Simulation summary

We ran HSE06 on r2SCAN geometries on an In atom (bonded to 6 O; 3.53 Å from the defect) at an O vacancy holding one H (charge +1; as H on metal; the missing O was bonded to 3 In and 1 Zn; nearest metals Zn at 2.0 Å, In at 2.1 Å, In at 2.2 Å, In at 2.8 Å and In at 3.5 Å) in a-In-Zn-O (cation ratio In:Zn = 2:1) (remark: such values missed their lab check, which had only other elements; a learned potential made the glass) and found that its indium-115 quadrupolar coupling C_Q is -119 MHz.
We ran transition-state theory on r2SCAN+rVV10 on the etch step (*N)SiCl3 + Cl2(g) → *NCl + SiCl4(g) (Cl2 breaking the last Si-N back bond; once the site has reacted with 2 HCl) on β-Si3N4(0001) surface with 6.0 Cl atoms and 6.0 NH groups per nm² (1.50 nm² slab model) (remark: this method missed its lab check on barriers; a lower path may exist; includes the strain of a crowded layer) and found that its log10(r/s⁻¹) for barrier crossing per vacant site from the gas at 1 Torr and 25 °C is -28.7, its log10(r/s⁻¹) for barrier crossing per vacant site from the gas at 1 Torr and 250 °C is -15.4, its log10(r/s⁻¹) for barrier crossing per vacant site from the gas at 1 Torr and 600 °C is -8.2, its base-10 logarithm of the first-order rate constant in s⁻¹ for reaction of the adsorbed reactant at 25 °C is -22.5 and its base-10 logarithm of the first-order rate constant in s⁻¹ for reaction of the adsorbed reactant at 250 °C is -7.9.
We ran r2SCAN with semicore states on an O atom (bonded to 1 In and 2 Ga at 1.78 to 2.15 Å) in amorphous In-Ga-Zn-O (In:Ga:Zn = 1:4:1) (quenched, defect-free, sample ID 4) (remark: such values missed their lab check; a learned potential made the glass) and found that its C_Q(¹⁷O) is 5.18 MHz.
When the gas-phase protolysis MoBr4 + (CH3)3CNH2 → Mo((CH3)3CNH)Br3 + HBr is calculated with PBE0-D3(BJ)//ωB97X-D3(BJ) (remark: the same calculation in ωB97M-V missed its lab check on activation energies), the Δ‡H at 298 K (triplet PES, referenced to separated reactants) is 27.5 kJ/mol.
When In at a substitutional site next to Te at a substitutional site in silicon-I (charge 0, spin 1/2, about C3v symmetry, nucleus: Si with 4 Si at 2.36 Å, 4.27 Å from the atom with the most spin, mean of 3 alike) is calculated with PBEsol on HSE06 geometries (remark: the cell is far too small for this state; rough, as it's sensitive to the k-mesh; the isotropic part lacks core polarization), the Fermi-contact hyperfine coupling a for silicon-29 is -13.4 MHz and the b(²⁹Si) (A∥ = a + 2b) is 0.06 MHz.
We ran r2SCAN+rVV10 on the reaction Hf(DME)* + 4 F* → Hf vacancy + HfF4(DME)(g) (DME = 1,2-dimethoxyethane) at a top Hf atom (originally bonded to 6 F; already out on the surface, 6.3 Å from its lattice site) on fluorinated (-111)-oriented slab of monoclinic HfO2 with 18.3 × 10¹⁴ fluorine atoms per cm² (rebuilt surface structure, A_cell = 1.31 nm²) (remark: not checked against measurements; includes a rearrangement of the surface; the surface has many rebuilt forms, and lower ones may exist; the surface is metastable, as it has a lower form) and found that its etch product desorption energy is 3.69 eV.
We ran ωB97M-V//ωB97X-D3(BJ) on the gas-phase dissociative ionization e⁻ + MgCp(tBu) → MgCp + tBu⁺ + 2 e⁻ (remark: not checked against measurements) and found that its minimum energy thermochemically required for the reaction at 0 K is 8.80 eV.
When cyclo[CH(SiI)CHCHCHCH] adsorbed on Si/Ti-terminated C54-TiSi2(131) (axes a < b < c) is calculated with rev-vdW-DF2 (remark: this method missed its lab check), the formation energy relative to HI(g), SiH4(g), CH4(g) and H2(g) is 2.77 eV.
When a surface O atom (bonded to 3 Al, and to C of the adsorbate; level with the adsorbate-free surface's top heavy atom) beside intact adsorbed HCHO on bare α-Al2O3(0001) (coverage 0.73 per nm²) is calculated with r2SCAN+rVV10, the smallest bond length d(O–Al) is 1.87 angstrom, the max. O-Al bond distance is 2.04 angstrom and the surface–adsorbate O–C bond length is 1.54 angstrom.
We ran B3LYP-D4/C-PCM on the aqueous intermediate for Si-C bond scission in the low-k SiCOH cluster model Si(OH)F2-CH3 by NH2O⁻ (3 further explicit waters, etchant at 1 mol/L, associative path; at this point: adduct) and found that its Si–C(leaving group) distance is 1.926 angstrom.
We ran r2SCAN+rVV10//rev-vdW-DF2 on *CH3C(CH)(CH2)NH2 → *CH3C(C)(CH2)NH2 + *H over Pt(111) (remark: not checked against measurements) and found that its reaction energy with each species adsorbed separately is -0.07 eV.
We ran DD-r2SCAN on Sr incorporated on the La sublattice next to H at an interstitial site in hexagonal lanthanum oxide in P-3m1 (ground-state configuration in each charge state) (remark: the pair may not be bound; not checked against measurements) and found that its Ω_rel for q = -2 with EF at the valence-band maximum is 6.3 Å3, its charge-state -2 relaxation volume, Fermi level pinned to the conduction band edge is 5.3 Å3, its dE_f/dε_∥ ((001) biaxial strain, tension positive, charge state -2, EF = E_VBM) is -159 meV/%, its strain sensitivity of the defect formation energy under [100] uniaxial tensile stress, signed minimum over orientations (q = -2, Fermi level at VBM) is -34 meV/% and its maximum strain derivative of the defect formation energy over orientations, uniaxial tension along [100], charge state -2, Fermi level at the VBM is -24 meV/%.